Simulation summary

LDA gives the (10-10) surface of Sc3NiAl3Si2 (P-62m) (22.7 Å film) a DOS near E$_{F}$ (about ±0.2 eV) of 0.432 states/eV per atom.

PET-MAD-S 1.6 (machine-learned potential) gives Ag3Cu5 (Cmmm) a V/N of 13.7 Å³ per atom.

PBEsol predicts that monoclinic WMo$_{10}$ (C2/m, no. 12) has a DOS near E$_{F}$ (about ±0.4 eV) of 0.642 states/eV per atom, an arithmetic mean of the Voigt and Reuss shear moduli of 125.9 GPa, an E$_{VRH}$ of 329.2 GPa, a polycrystalline Poisson's ratio ν (Hill average) of 0.307, a longitudinal wave velocity of the polycrystalline aggregate of 6.343 km/s and an aggregate shear-wave velocity V$_{S}$ of 3.348 km/s.

HSEsol predicts that tetragonal Ca$_{2}$Ag$_{3}$Ga$_{4}$Al (P-4m2, no. 115) has a DOS near E$_{F}$ (about ±0.4 eV) of 0.356 states/eV per atom.

r2SCAN+D3(BJ)-ATM predicts that nitrogen replacing oxygen in rhombohedral Ba$_{2}$LaTaO$_{6}$ (R-3, no. 148) (on 1 of 18 sublattice sites) has a substitutional energy of 5.38 eV.

HSE06 gives the (010) orthorhombic Pd$_{3}$CuZn surface (Cmcm, no. 63) (slab thickness = 8.3 Å) (remark: doubtful: it includes the strain energy of another functional's geometry) a surface formation energy of 1.45 J m-2.

r2SCAN gives monoclinic Fe$_{6}$IrSn (C2/m, no. 12) a DOS near E$_{F}$ (about ±0.4 eV) of 0.535 states/eV per atom, a spin polarisation of the electronic states near the Fermi level of -33.36 % and a maximum site-projected spin moment of 3.066 μ_B.

r2SCAN+D3(BJ) gives the (010) monoclinic Zr$_{8}$CN$_{2}$ surface (C2/m, no. 12) (slab thickness = 11.5 Å) a DOS near E$_{F}$ (about ±0.2 eV) of 0.778 states/eV per atom.